Simulation summary

Task: estimate the rev-vdW-DF2 result for NHMe2/Ru(101̄0) (bare surface) (coverage 1.09 per nm², intact).
Answer: d_min(N_ads-Ru_surf) 2.20 Å